GaAl4As3Sb2(11-20) (space group R3m), film thickness 6.3 Å
functional: DFT (LDA)
electron affinity: 4.99 eV

SnSiSSe3, nanosheet
functional: HSE03
remark: doubtful
electron affinity: 5.56 eV

PbSnO2 (space group P4mm), nanosheet, 3L
functional: DFT (LDA)
remark: doubtful
electron affinity: 5.34 eV

Mo3SeS5, nanosheet
functional: hybrid DFT (HSE06)
remark: doubtful
electron affinity: 3.77 eV